Crystal & Space group & Functional & Result \\
\hline
ZnAu$_6$Ag$_5$ & C2/m, no. 12 & r2SCAN meta-GGA & silver 4d occupation number per atom 9.9; occupied Ag 4d band center relative to the Fermi level -4.80 eV; gold 5d occupation number per atom 9.8; occupied Au 5d band center relative to the Fermi level -4.45 eV; zinc 3d occupation number per atom 10; occupied Zn 3d band center relative to the Fermi level -7.75 eV \\
C$_{12}$H$_9$InO$_6$ & Pmc2$_1$, no. 26 & r²SCAN+rVV10 & carbon 2p occupation number per atom 2.7; DOS-weighted average of E − E$_{VBM}$ over occupied C 2p states -5.22 eV; oxygen 2p occupation number per atom 4.8; DOS-weighted average of E − E$_{VBM}$ over occupied O 2p states -4.15 eV \\
PuCeNa$_2$Br$_8$ & P2/m, no. 10 & r²SCAN+U & bromine 4p occupation number per atom 5.4; DOS-weighted average of E − E$_{VBM}$ over occupied Br 4p states -2.18 eV \\
Ni$_3$TiCa$_2$As$_4$ & P-4m2, no. 115 & r2SCAN meta-GGA & titanium 3d occupation number per atom 3.0; occupied Ti 3d band center relative to the Fermi level -2.12 eV; nickel 3d occupation number per atom 8.9; occupied Ni 3d band center relative to the Fermi level -2.05 eV; arsenic 4s occupation number per atom 1.7; occupied As 4s band center relative to the Fermi level -11.79 eV \\
AlGd$_3$O$_6$ & Cmc2$_1$, no. 36 & r2SCAN meta-GGA & oxygen 2p occupation number per atom 5.0; DOS-weighted average of E − E$_{VBM}$ over occupied O 2p states -1.88 eV \\
In$_2$Ti$_5$Sc & Amm2, no. 38 & r2SCAN meta-GGA & scandium 3d occupation number per atom 1.9; occupied Sc 3d band center relative to the Fermi level -1.62 eV; titanium 3d occupation number per atom 2.9; occupied Ti 3d band center relative to the Fermi level -1.46 eV; indium 5s occupation number per atom 1.2; occupied In 5s band center relative to the Fermi level -6.29 eV \\
PtTa$_3$N & Cmcm, no. 63 & r2SCAN meta-GGA & tantalum 5d occupation number per atom 3.8; occupied Ta 5d band center relative to the Fermi level -3.12 eV; platinum 5d occupation number per atom 8.8; occupied Pt 5d band center relative to the Fermi level -4.46 eV; nitrogen 2p occupation number per atom 4.1; occupied N 2p band center relative to the Fermi level -6.82 eV \\
rock-salt YSb & - & r²SCAN+rVV10 & yttrium 4d occupation number per atom 2.0; antimony 5s occupation number per atom 1.5; occupied Sb 5s band center relative to the Fermi level -9.11 eV; antimony 5p occupation number per atom 3.9; occupied Sb 5p band center relative to the Fermi level -2.26 eV \\
TlLiP$_2$O$_7$ & P2$_1$, no. 4 & r2SCAN meta-GGA & oxygen 2p occupation number per atom 5.0; DOS-weighted average of E − E$_{VBM}$ over occupied O 2p states -2.66 eV \\
Tl2Sn2S5 & C2/c & r²SCAN+rVV10 & sulfur 3p occupation number per atom 4.6; DOS-weighted average of E − E$_{VBM}$ over occupied S 3p states -2.20 eV \\
U$_3$RbO$_9$ & Cmmm, no. 65 & r²SCAN+U & oxygen 2p occupation number per atom 4.5; DOS-weighted average of E − E$_{VBM}$ over occupied O 2p states -2.93 eV \\
AgSeO₄ & P1̄ & r2SCAN meta-GGA & silver 4d occupation number per atom 9.4; DOS-weighted average of E − E$_{VBM}$ over occupied Ag 4d states -2.99 eV; selenium 4p occupation number per atom 1.4; DOS-weighted average of E − E$_{VBM}$ over occupied Se 4p states -6.23 eV; oxygen 2p occupation number per atom 4.8; DOS-weighted average of E − E$_{VBM}$ over occupied O 2p states -3.26 eV \\
ZnPtLaGe$_2$ & P4/nmm, no. 129 & r2SCAN meta-GGA & zinc 3d occupation number per atom 9.9; occupied Zn 3d band center relative to the Fermi level -7.71 eV; germanium 4s occupation number per atom 1.5; occupied Ge 4s band center relative to the Fermi level -9.01 eV; germanium 4p occupation number per atom 3.1; occupied Ge 4p band center relative to the Fermi level -3.42 eV \\
Sn$_2$V$_3$Nb$_3$ & Pmm2, no. 25 & r2SCAN meta-GGA & tin 5p occupation number per atom 3.0; occupied Sn 5p band center relative to the Fermi level -3.30 eV \\
C$_6$H$_{15}$NO$_2$ & P-1, no. 2 & r²SCAN+rVV10 & carbon 2p occupation number per atom 2.8; DOS-weighted average of E − E$_{VBM}$ over occupied C 2p states -4.24 eV; hydrogen 1s occupation number per atom 0.6; DOS-weighted average of E − E$_{VBM}$ over occupied H 1s states -4.64 eV; oxygen 2p occupation number per atom 4.7; DOS-weighted average of E − E$_{VBM}$ over occupied O 2p states -2.42 eV \\
Ga$_5$Au$_3$Ba$_2$ & Ibam, no. 72 & r2SCAN meta-GGA & barium 5p occupation number per atom 5.9; occupied Ba 5p band center relative to the Fermi level -13.40 eV; gold 5d occupation number per atom 9.6; occupied Au 5d band center relative to the Fermi level -4.86 eV; gallium 4s occupation number per atom 1.3; occupied Ga 4s band center relative to the Fermi level -6.07 eV \\
Ag$_2$Ba$_6$O & P2$_1$/c, no. 14 & r2SCAN meta-GGA & barium 5p occupation number per atom 6.0; occupied Ba 5p band center relative to the Fermi level -14.52 eV; silver 4d occupation number per atom 9.9; occupied Ag 4d band center relative to the Fermi level -4.89 eV; oxygen 2p occupation number per atom 5.4; occupied O 2p band center relative to the Fermi level -3.91 eV \\
Al$_6$Ga$_5$Zn & C2/m, no. 12 & r2SCAN meta-GGA & aluminum 3p occupation number per atom 2.0; occupied Al 3p band center relative to the Fermi level -4.80 eV \\
Ti2V4Ge3C3 & C2/c & r2SCAN meta-GGA & titanium 3d occupation number per atom 2.9; occupied Ti 3d band center relative to the Fermi level -2.84 eV; vanadium 3d occupation number per atom 3.9; occupied V 3d band center relative to the Fermi level -2.68 eV; germanium 4s occupation number per atom 1.4; occupied Ge 4s band center relative to the Fermi level -9.05 eV \\
Ni$_7$GdO$_{12}$ & Im-3, no. 204 & r²SCAN+U & gadolinium 5d occupation number per atom 1.1; occupied Gd 5d band center relative to the Fermi level -3.72 eV; gadolinium 4f occupation number per atom 7.1; occupied Gd 4f band center relative to the Fermi level -3.32 eV; nickel 3d occupation number per atom 8.0; occupied Ni 3d band center relative to the Fermi level -3.96 eV \\
Tc$_2$CsF$_{11}$ & Ibam, no. 72 & r2SCAN meta-GGA & cesium 5p occupation number per atom 6.0; DOS-weighted average of E − E$_{VBM}$ over occupied Cs 5p states -5.79 eV; technetium 4d occupation number per atom 4.2; DOS-weighted average of E − E$_{VBM}$ over occupied Tc 4d states -4.51 eV; fluorine 2p occupation number per atom 5.5; DOS-weighted average of E − E$_{VBM}$ over occupied F 2p states -4.00 eV \\
Mn22AlC6 & Fm-3m & r2SCAN meta-GGA & manganese 3d occupation number per atom 5.7; occupied Mn 3d band center relative to the Fermi level -2.89 eV; aluminum 3p occupation number per atom 2.6; occupied Al 3p band center relative to the Fermi level -3.83 eV; carbon 2p occupation number per atom 3.5; occupied C 2p band center relative to the Fermi level -5.34 eV \\
SnMnCa & P4/nmm, no. 129 & r2SCAN meta-GGA & manganese 3d occupation number per atom 5.5; DOS-weighted average of E − E$_{VBM}$ over occupied Mn 3d states -3.57 eV; tin 5s occupation number per atom 1.6; DOS-weighted average of E − E$_{VBM}$ over occupied Sn 5s states -7.55 eV; tin 5p occupation number per atom 4.1; DOS-weighted average of E − E$_{VBM}$ over occupied Sn 5p states -2.14 eV \\
SnKSb & P6$_3$mc, no. 186 & r²SCAN+rVV10 & antimony 5s occupation number per atom 1.7; DOS-weighted average of E − E$_{VBM}$ over occupied Sb 5s states -9.25 eV; antimony 5p occupation number per atom 3.7; DOS-weighted average of E − E$_{VBM}$ over occupied Sb 5p states -2.54 eV \\